compound & case & functional & remark & result \\
\hline
free-standing (100) slab of antipolar orthorhombic (Pbca) HfO$_{2}$ with 6 cation layers & Miller indices referred to a 10.0 × 5.2 × 5.0 Å cell, under +1.5% biaxial strain, clean surfaces & r²SCAN+rVV10 & this method missed its lab check; it may have no barrier to the lower form; only metastable & Δd_1,2/d$_{bulk}$ (cation layers counted from the surface, average of both surfaces) -2.5 %; Δd_2,3/d$_{bulk}$ (cation layers counted from the surface, average of both surfaces) 0.2 %; Δd_3,4/d$_{bulk}$ (cation layers counted from the surface, average of both surfaces) -0.2 % \\
a free-standing (100) film of 8 cation layers cut from tetragonal (P42/nmc) ZrO2 & indexed on a 3.6 × 3.6 × 5.2 Å cell, with 1 HCl taken up on each face per 37 Å² cell & r²SCAN+rVV10 & not checked against measurements & Δd_1,2/d$_{bulk}$ (cation layers counted from the surface, average of both surfaces) -18.4 %; Δd_2,3/d$_{bulk}$ (cation layers counted from the surface, average of both surfaces) 13.2 %; Δd_3,4/d$_{bulk}$ (cation layers counted from the surface, average of both surfaces) -7.8 %; Δd_4,5/d$_{bulk}$ (cation layers counted from the surface, average of both surfaces) 7.5 % \\
free-standing Hf$_{0.5}$Zr$_{0.5}$O$_{2}$ slab (parent phase: polar orthorhombic Pca21, orientation: (100), cation layers: 6) & polar c axis, layer-by-layer Hf/Zr ordering, 3 adsorbed H$_{2}$O per face per 26 Å² surface unit cell & r²SCAN+rVV10 & not checked against measurements & (d_1,2 − d$_{bulk}$)/d$_{bulk}$ for cation planes numbered from the +P face 0.4 %; (d_2,3 − d$_{bulk}$)/d$_{bulk}$ for cation planes numbered from the +P face 0.1 %; (d_3,4 − d$_{bulk}$)/d$_{bulk}$ for cation planes numbered from the +P face 0.0 %; (d_4,5 − d$_{bulk}$)/d$_{bulk}$ for cation planes numbered from the +P face 0.0 %; (d_5,6 − d$_{bulk}$)/d$_{bulk}$ for cation planes numbered from the +P face 0.2 % \\
8-cation-layer brookite TiO$_{2}$(100) slab in vacuum & clean slab, indexed to a 9.2 × 5.4 × 5.1 Å bulk cell & r²SCAN+rVV10 & this method missed its lab check & Δd_1,2/d$_{bulk}$ (cation layers counted from the surface, average of both surfaces) -3.5 %; Δd_2,3/d$_{bulk}$ (cation layers counted from the surface, average of both surfaces) -0.1 %; Δd_3,4/d$_{bulk}$ (cation layers counted from the surface, average of both surfaces) -0.6 %; Δd_4,5/d$_{bulk}$ (cation layers counted from the surface, average of both surfaces) -0.2 % \\